Calculated properties

compound; symmetry; system; experimental value; functional; remark; work function φ [eV]
Ti2C; -; (100) surface slab, about 10 Å thick, with Cr for the outermost Ti; -; DFT (PBEsol); -; 3.89
Ag3SF2(010) surface; Immm; 7.3 Å film; -; hybrid DFT (HSE06); -; 5.46
SnGeTe3; P-31m; sheet, 2 layers; -; rVV10; -; 5.06
Pd4Cu3In2(100) surface; C2/m; 8.0 Å film; -; DFT (r2SCAN); -; 4.45
CaMgCu(100) surface; P4/nmm; 4.2 Å film; -; r2SCAN+D3(BJ); -; 2.67
SrMgSi(100) surface; Pnma; 3.9 Å film; -; TASK; doubtful; 2.72
MgLaYAl(110) surface; F-43m; 5.3 Å film; -; v2-sregTM; -; 3.25
HfPtGe(001) surface; Pnma; 7.6 Å film; -; DFT-LDA; -; 3.94
Mn; P63/mmc; (0001) surface, 9.9 Å film; Mn (bcc): work function 4.1 eV; DFT (PBEsol); -; 5.20
ScAuAgGa(110) surface; F-43m; 6.9 Å film; -; TM; doubtful: the cells may differ in a second way, such as a distortion that only some of them made, so their differences needn't come from the stated change; 4.16
TiSi; Cmcm; (010) surface, 4.7 Å film; -; DFT (r2SCAN); -; 3.61
ScIrGa2; Cmcm; (110) surface, 3.8 Å film; -; hybrid DFT (HSE06); -; 3.90